Formula & Space group & Case & Functional & Remark & Result \\
\hline
AlN & No. 186 & Mn_Al at the (0001) I1 stacking fault, charge state -1 & PBEsol on r2SCAN geometries & not checked against measurements & segregation energy (on the site nearest the fault plane, negative if bound, from the side of the polar fault on which the guest's energy is lower) 0.090 eV; segregation energy (on the lowest site near the fault, negative if bound, from the side of the polar fault on which the guest's energy is lower) -0.076 eV \\
hydroxylated (-111) face of monoclinic-phase HfO2 bearing 2.3 terminal and 2.3 bridging OH groups per square nanometer & - & C atom (in C5H7O2; bonded to H and 2 C) of reacted acetylacetone (enol) (split into C5H7O2 (on Hf) and H (on O)), θ = 0.76 nm⁻² & PBEsol ΔSCF on r2SCAN+rVV10 geometries & not checked against measurements; other products may be lower & core-level C 1s binding-energy shift (relative to C bonded to H and 2 C in gaseous Hacac) -0.66 eV \\
gas-phase dissociation AlMe2(iBu)⁻ → AlMe(iBu)⁻ + CH3 & - & - & ωB97M-V//ωB97X-D3(BJ) & not checked against measurements; the ion is at best metastable & dissociation energy at 0 K 2.47 eV \\
amorphous In-Ga-Zn oxide (In:Ga:Zn = 1:1:2) & - & O atom (neighbours Zn at 2.00 Å (which has 5 O), Zn at 2.05 Å (4 O), In at 2.10 Å (5 O), In at 2.12 Å (5 O); H at 2.23 Å; 2.23 Å from the defect) at interstitial H (charge -1; as H on metal; nearest metals Ga at 1.6 Å, Zn at 1.9 Å, Zn at 2.3 Å, In at 3.0 Å and Zn at 3.2 Å) & r²SCAN & such values missed their lab check; a learned potential made the glass; usually not the lowest form at this charge; includes a lasting rearrangement of the glass & quadrupole coupling C_Q of ¹⁷O 3.18 MHz; field-gradient asymmetry η 0.32 \\
V_Si near SiO2/4H-SiC on the polar (0001) and (000-1) faces & - & 3.2 Å from the SiO2/4H-SiC(0001) Si-face interface (interface 1), on the 4H-SiC side & HSE & one site in one model; one charge is only metastable; this method missed its lab check & transition level above valence band of 4H-SiC (-3/-4) 3.25 eV \\
MeSH adsorbed on Si(100)-(2×1), with one Cl on each dimer atom & - & molecular adsorption, coverage 0.85 nm⁻² & rev-vdW-DF2//r2SCAN+rVV10 & not checked against measurements & adsorption energy (negative if bound) -0.20 eV \\
gas-phase dissociative ionization e⁻ + HfBr(NMe2)2 → HfBr(NMe2) + NMe2⁺ + 2 e⁻ & - & - & PBE0-D3(BJ)//ωB97X-D3(BJ) & not checked against measurements; the spin-orbit correction may lower a closed shell slightly too much; a ground state's spin is unsure; the ion is taken intact, though it has a lower isomer & thermochemical threshold energy at 0 K 12.61 eV \\
Fd-3m Ge_(1−x)C_x with x = 0.781% (3.4×10²⁰ substitutional C atoms per cm³) & - & periodic dopant array, charge state q = 0, cell fixed to the undoped r2SCAN lattice, local symmetry -43m & r²SCAN & not checked against measurements & mean nearest-neighbor distance of C 2.121 Å; displacement of C from the lattice site 0.00 Å; mean nearest-neighbor distance of the replaced atom in the undoped host 2.458 Å \\
methylated a-SiO2 representing SiOCH, with surface densities of 2.8 nm⁻² for Si-CH3 and 1.4 nm⁻² for OH & - & H2 adsorbed on a full inhibitor layer of (diethylamino)trimethylsilane (bound by SiMe3(NEt2) + H* → SiC3H9* + C4H11N; 0.7 per nm²), lateral cell area: 1.45 nm² & transition-state theory on ωB97M-V//r2SCAN+rVV10 & r2SCAN+rVV10 missed its lab check on layers' densities and losses; one patch of a glass that a learned potential made; the slab may have a lower form & log10 of the rate constant of molecular desorption in s⁻¹ (150 °C) 12.8; log10 of the rate constant of molecular desorption in s⁻¹ (250 °C) 12.8; log10 of the rate constant of molecular desorption in s⁻¹ (350 °C) 12.8; log10 of the rate constant of molecular desorption in s⁻¹ (450 °C) 12.7 \\
bare Cu(111) & - & O atom (in Cl3MoO; bonded to Mo) of the adsorbed product of the step MoOCl4 → MoOCl3* + Cl*, coverage 1.14 per nm² & RPBE ΔSCF on r2SCAN+rVV10 geometries & its lab check passed, but had no case like this; may be in another magnetic state; the product may have lower forms & core-level O 1s binding energy (from the Fermi level, calibrated to one measured line) 530.00 eV \\
adsorbate-free Ru(0001) & - & surface Ru atom (bonded to 9 Ru, and to Cl of the adsorbate; level with the adsorbate-free surface's top heavy atom; one of 3 alike) beside reacted AlMeCl2 (split into CH3AlCl (on Ru) and Cl (on Ru)), θ = 0.99 nm⁻² & r2SCAN on r2SCAN+rVV10 geometries & other products may be lower & Bader charge of Ru (ground state) 0.07 e; Bader charge of Ru (with the core hole, counting its charge) -0.20 e \\
4H-SiC & - & O_C–O_C complex, 4H polytype, 0 charge state, C site with 4 Si neighbors at 1.88–1.90 Å & r²SCAN & - & Bader charge of C (one atom 3.9 Å from the defect's centre) -2.72 e; Bader charge of C (one atom 4.0 Å from the defect's centre) -2.73 e; Bader charge of C (one atom 4.2 Å from the defect's centre) -2.74 e; Bader charge of C (one atom 4.7 Å from the defect's centre) -2.74 e \\
(0001) surface of β-Si3N4 covered by 6.0 NH2 and 6.0 NH per nm² & - & reaction N-MoCl4* + NH3 → N-MoCl3(NH2)* + HCl (co-reactant's ligand exchange; following N-H* + MoCl5 → N-MoCl4* + HCl; the grafted Mo is bonded to one N of the surface; one surface proton has also moved), 1.50 nm² slab cell & transition-state theory on r2SCAN+rVV10 & this method missed its lab check on barriers; the products lie above the transition state & log10 of the rate constant of crossing the barrier in s⁻¹ (from the adsorbed state, 400 °C) 4.3 \\
wurtzite zinc oxide & P6$_3$mc & B on the Zn site, charge +1, no free-carrier scattering, 1e20 defects/cm³, averaged over directions & r2SCAN + T-matrix and Boltzmann transport & this method missed its lab check on dopants that give free carriers; the defect's scattering is probably a little low & reduction of the lattice thermal conductivity at 300 K 26 %; added thermal resistivity at 300 K 7.5 m K/kW \\
silylation channel of the gas-phase GeCl4 + SiH4 reaction leading to GeCl3SiH3 + HCl & - & - & ωB97X-D3(BJ) & - & activation entropy at 298 K and 1 bar (from separated reactants, singlet path) -124.4 J/(mol K); zero-point contribution to the activation enthalpy (from separated reactants, singlet path) -2.2 kJ/mol \\
a-InGaZnO (In:Ga:Zn = 1:2:1) & - & Ga atom (neighbours O at 1.87, 1.87, 1.88 and 1.93 Å; nearest metal Ga at 3.05 Å; 4.06 Å from the defect) at an O vacancy (charge +1; the missing O was bonded to 1 In and 2 Ga; nearest metals Ga at 1.7 Å, In at 2.0 Å, Ga at 2.4 Å, Zn at 2.7 Å and Ga at 3.6 Å) & r²SCAN & a learned potential made the glass; this form is never the stable one in HSE06 & net s spin on the atom (in its PAW sphere) 0.003 electrons; net p spin on the atom (in its PAW sphere) 0.003 electrons; net d spin on the atom (in its PAW sphere) 0.001 electrons \\
Mg2Rh5GeB2 & No. 127 & r2SCAN lattice parameters and atomic positions & r2SCAN + Boltzmann transport with a constant relaxation time & this method missed its lab check on Hall coefficients for a constant mean free path & ordinary weak-field Hall coefficient at 295 K (negative if electron-like) (field along a) 11.2 ×10⁻¹⁰ m³/C; ordinary weak-field Hall coefficient at 295 K (negative if electron-like) (field along c) 7.21 ×10⁻¹⁰ m³/C; ordinary weak-field Hall coefficient at 295 K (negative if electron-like) (averaged over directions) 9.90 ×10⁻¹⁰ m³/C \\
wurtzite AlN with B on 12.5% of the cation sites and Y on 12.5% of the cation sites & - & stress-free, one quasi-random Al36B6Y6N48 cell, lowest unconstrained path found for polarization reversal in 48 formula units & r²SCAN & not checked against measurements & switching barrier 41.1 meV per formula unit \\
amorphous In-Ga oxide (In:Ga = 3:1) & - & Ga atom (bonded to 5 O; 3.26 Å from the defect) at an O vacancy holding one H (charge +1; as H on metal; the missing O was bonded to 1 In and 2 Ga; nearest metals Ga at 2.1 Å, In at 2.3 Å, Ga at 2.7 Å, Ga at 3.3 Å and In at 3.5 Å) & r²SCAN & such values missed their lab check; a learned potential made the glass & quadrupole coupling C_Q of ⁷¹Ga 9.2 MHz; field-gradient asymmetry η 0.73 \\
cubic AlAs & - & Hf_Al, q = +1, defect density 1×10²⁰ cm⁻³, without phonon-carrier scattering & PBEsol (partly with r2SCAN force constants) + T-matrix and Boltzmann transport & the same calculation in r2SCAN missed its lab check on dopants that give free carriers; the defect's scattering is probably a little low & lattice thermal conductivity at 300 K (with only the defect's force-constant change) 33.9 W/(m K) \\
a-InGaZnO (In:Ga:Zn = 10:1:1) & - & O atom (bonded to 3 In; 2.68 Å from the defect) at interstitial H (charge -1; as H on metal; nearest metals In at 1.8 Å, In at 1.8 Å, In at 3.2 Å, In at 3.3 Å and In at 3.5 Å) & HSE06 on r2SCAN geometries & such values missed their lab check; a learned potential made the glass; usually not the lowest form at this charge; includes a lasting rearrangement of the glass & quadrupole coupling C_Q of ¹⁷O 3.43 MHz \\
hydroxylated α-Al2O3(0001) slab carrying 15.3 bridging OH groups per square nanometer of surface & - & C atom (in a molecule with no bond to the surface; bonded to H and 2 O) of intact adsorbed HCOOH, θ = 0.73 nm⁻² & HSE06 ΔSCF on r2SCAN+rVV10 geometries & less sure, as electrons probably drifted into a level that the hole pulls down & core-level C 1s binding energy (from the vacuum level of the adsorbate-free surface, calibrated to one measured line) 293.84 eV \\
O segregated to the coincidence interface between Cu(111) and C-terminated 3C-SiC(-1-1-1) & - & interfacial solute density of one atom per 0.72 nm², 13:9 surface cells in coincidence at 13.9°, SiC side strained by -1.4% and -1.4% & RPBE & the same calculation in r2SCAN missed its lab check; an idealized interface, with no sites tried inside the SiC; includes a transfer of charge that parted faces wouldn't have & Rice-Wang change in the work of separation per solute atom (negative if embrittling) (solute on the SiC fracture surface) -0.43 eV \\
h-BN-like GaN with 41.7% Sc substitution on the cation sublattice, layers constrained to be planar & - & in-plane lattice fixed to that of wurtzite (0001) at 0% biaxial strain, one Ga28Sc20N48 special quasirandom structure & r2SCAN+rVV10 & not checked against measurements & lattice constant a 3.333 Å; lattice constant c 4.775 Å \\
O vacancy near the amorphous HfO2/amorphous InGaZnO4 interface & - & 6.3 Å into the amorphous InGaZnO4 from interface 1, total charge +2, reaction: H in the O vacancy + H on a nearby anion → the vacancy + H2 & HISS & one path at one site in one model; the H2 is bound to the site; a doubtful saddle; no saddle lies above both ends; not checked against measurements & forward barrier 1.59 eV \\
antipolar orthorhombic (Pbca) ZrO2 with La on 6.25% of the cation sites, Ga on 6.25% of the cation sites and compensating vacancies on 3.12% of the O sites & - & stress-free, one quasi-random Zr28La2Ga2O62 cell & r2SCAN+rVV10 & not checked against measurements & shortest edge of the pseudocubic cell 5.076 Å; middle edge of the pseudocubic cell 5.136 Å; longest edge of the pseudocubic cell 5.230 Å \\
MgCuSn & F-43m & - & GGA-PBEsol & not checked against measurements & squared Drude plasma energy 49.9 eV² \\
perovskite LaAlO3 & - & (111) film at +2% biaxial strain, space group R-3c, pseudocubic axes a ≤ b ≤ c & GGA-PBEsol & not checked against measurements & lattice constant a 3.815 Å; lattice constant b 3.815 Å; lattice constant c 3.815 Å; volume per formula unit 55.51 Å³; mean bond angle at the anions that join octahedra 165.8 degrees; largest deviation of a cell angle from 90° 1.2 degrees \\
freestanding (100)-oriented antipolar Pbca Hf0.5Zr0.5O2 thin film with a thickness of 6 cation layers & - & hkl relative to a 10.0 Å × 5.2 Å × 5.1 Å cell, alternating Hf and Zr cation planes, each surface covered with 3 H2O per 27 Å² cell & r2SCAN+rVV10 & not checked against measurements; some molecules are loosely bound and turn easily; sensitive to the arrangement of H & effective coordination number in cation layer 1 (counted from the face with the higher vacuum level) 6.8; effective coordination number in cation layer 2 (counted from the face with the higher vacuum level) 6.8; effective coordination number in cation layer 3 (counted from the face with the higher vacuum level) 6.9; effective coordination number in cation layer 4 (counted from the face with the higher vacuum level) 6.9; effective coordination number in cation layer 5 (counted from the face with the higher vacuum level) 6.8; effective coordination number in cation layer 6 (counted from the face with the higher vacuum level) 6.8 \\
isolated W adatom on Re(0001) & - & - & r2SCAN+rVV10 & this method missed its lab check on metal adatoms & adsorption energy from the free atom (negative if bound) -6.454 eV \\
bare InN(0001)-2×2 surface with In adatoms & - & neutral C atom on N's site, 1.30 nm² slab cell & r2SCAN+rVV10 & its electronic state is in doubt; the polar slab has an unscreened field & Bader charge of the C atom (in the fourth atomic layer) -1.55 e \\
Hf & No. 194 & (0001) extrinsic stacking fault & r²SCAN & not checked against measurements & fault energy 494 mJ/m²; fault energy before relaxation 513 mJ/m² \\